First-principles data

* β-AgVO$_{3}$ (Cm): evGW0 from r2SCAN smallest direct gap from eigenvalue self-consistent GW0 3.10 eV